DFT results

Crystal & Space group & Theory & max. long-lived d moment (PM state) [μB] & Maximum instantaneous local moment of a d shell [μB] \\
\hline
Sc2VNiO6 & P21/c & PBEsol+DMFT & 1.832 & 1.886 \\
In2NbBr6 & C2/m & PBEsol+DMFT & 0.936 & 1.700 \\